Calculated properties

Formula  Symmetry  Case  Method  Remark  Result
ordered W$_{0.5}$Mo$_{0.5}$Si$_2$  Fddd, No. 70  $\mathrm{Cr_{Mo}}$, 1 in 4  PBEsol  -  density of states within about 0.4 eV of the Fermi level 0.138 states/eV per atom
Nb$_2$Cr$_2$CN  P4mm, No. 99  $\mathrm{W_{Nb}}$ (next to 4 C and 1 N), 1 in 8  r2SCAN  -  density of states within about 0.4 eV of the Fermi level 0.412 states/eV per atom
rubidium potassium vanadium fluoride (Rb$_2$KVF$_6$)  Fm$\bar{3}$m, No. 225  $\mathrm{O_{F}}$, 8.33% O  PBEsol  doubtful  density of states within about 0.4 eV of the Fermi level 0.264 states/eV per atom; spin polarisation near the Fermi level 99.48 %
molybdenum diboride (MoB$_2$)  P6$_3$/mmc, No. 194  $\mathrm{C_{B}}$ (site 2 of 3), 3.12% C  PBEsol  -  density of states within about 0.4 eV of the Fermi level 0.300 states/eV per atom
intermetallic Cu$_5$Al$_3$  C2/m, No. 12  $\mathrm{Mn_{Cu}}$ (next to 2 Al and 10 Cu), 1 in 15  PBEsol  -  density of states within about 0.4 eV of the Fermi level 0.344 states/eV per atom; spin polarisation near the Fermi level -9.89 %; net spin moment of the cell 3.669 μB; largest spin moment on one atom 3.319 μB
niobium cadmium antimonide (Nb$_2$Cd$_3$Sb$_4$)  P$\bar{4}$3m, No. 215  -  PBEsol  -  density of states within about 0.4 eV of the Fermi level 0.678 states/eV per atom
NbWS$_2$Se$_2$  Pm, No. 6  -  PBEsol  -  density of states within about 0.4 eV of the Fermi level 0.482 states/eV per atom
titanium tantalum carbide (TiTaC)  Imma, No. 74  -  PBE  doubtful: the average over energy may be far from the value at the Fermi level itself, and can even change the other way  density of states within about 0.4 eV of the Fermi level 0.632 states/eV per atom
cubic Laves phase HfFe$_2$  -  -  PBEsol  -  density of states within about 0.4 eV of the Fermi level 0.822 states/eV per atom; spin polarisation near the Fermi level -9.14 %; largest spin moment on one atom 1.871 μB
Mg2Y3Lu  C2  -  PBE  -  density of states within about 0.4 eV of the Fermi level 1.313 states/eV per atom; energy of mixing from MgY2 and MgLu2 in the R32 structure -5.440 meV/atom
SnGe$_2$Sb$_2$Te$_6$  Cm, No. 8  $\mathrm{Bi_{Ge}}$ (site 1 of 2), 1 in 6  r2SCAN  doubtful  density of states within about 0.4 eV of the Fermi level 0.228 states/eV per atom
ruthenium aluminide (RuAl)  P4/mmm, No. 123  under -2.4% of biaxial strain in the (001) plane  PBEsol  -  density of states within about 0.4 eV of the Fermi level 0.704 states/eV per atom
intermetallic TiTaW$_2$  P$\bar{3}$m1, No. 164  $\mathrm{Hf_{Ti}}$ (next to 6 Ta and 8 W), 11.1% Hf  r2SCAN  -  density of states within about 0.4 eV of the Fermi level 0.954 states/eV per atom
zirconium niobium carbide (ZrNb$_3$C$_4$)  R$\bar{3}$m, No. 166  $\mathrm{v_{Nb}}^{0}$ (site 1 of 2), 32-atom cell  PBEsol  -  density of states within about 0.4 eV of the Fermi level 0.305 states/eV per atom
W$_3$Mo$_2$C$_2$P$_3$  P3m1, No. 156  $\mathrm{Ta_{Mo}}$ (site 2 of 2), 25% Ta  SCAN  -  density of states within about 0.4 eV of the Fermi level 0.323 states/eV per atom
MoRuSi2  Pmm2  -  PBEsol  -  density of states within about 0.4 eV of the Fermi level 0.420 states/eV per atom; energy of mixing from RuSi and MoSi in the P-6m2 structure -39.01 meV/atom
cobalt nickel silicide (CoNi$_3$Si$_8$)  Pmmm, No. 47  -  optB88-vdW  -  density of states within about 0.4 eV of the Fermi level 0.214 states/eV per atom
PdTa$_2$S$_4$Se$_2$  -  $\mathrm{As_{Se}}$ (10-fold site) in a sheet, 25% As  PBE  -  density of states within about 0.4 eV of the Fermi level 0.239 states/eV per atom
intermetallic MgAl$_2$  P$\bar{3}$m1, No. 164  -  LDA  doubtful  density of states within about 0.4 eV of the Fermi level 0.372 states/eV per atom
iron(II) sulfide (FeS)  -  $\mathrm{Li_{Fe}}$ in a sheet, 25% Li  r2SCAN  doubtful  density of states within about 0.4 eV of the Fermi level 0.292 states/eV per atom; spin polarisation near the Fermi level -68.39 %; net spin moment of the cell 2.883 μB; largest spin moment on one atom 2.352 μB
Ta$_2$CN  P3m1, No. 156  under -3% of biaxial strain in the (0001) plane  r2SCAN  -  density of states within about 0.4 eV of the Fermi level 0.485 states/eV per atom
Sn3Si7  R3m  As substituting for Si (site 7 of 7), 14.3% As  r2SCAN  -  density of states within about 0.4 eV of the Fermi level 0.131 states/eV per atom
Ti$_2$CN  P4/mmm, No. 123  $\mathrm{W_{Ti}}$ (next to 4 C and 2 N), 1 in 16  PBE  -  density of states within about 0.4 eV of the Fermi level 0.338 states/eV per atom
PbSrNb2O6  Cmmm  -  PBE  -  density of states within about 0.4 eV of the Fermi level 0.320 states/eV per atom